Crystal & System & Functional & a_iso(¹⁴N) [MHz] & Nitrogen-14 anisotropic hyperfine parameter (A∥ − a)/2 [MHz] & ¹⁴N quadrupole coupling constant e²qQ/h [MHz] & net spin within the atom's Voronoi cell [electrons] \\
\hline
AlN & Y–C defect pair (YAl–CN), charge 0, spin 1/2, about C3v symmetry, nucleus: N with 4 Al at 1.92 to 1.95 Å and 1 Y at 2.98 Å, 5.2 Å from the atom with the most spin & DD-PBE0 on HSE06 geometries & 0.78 & 0.35 & 0.39 & 0.006 \\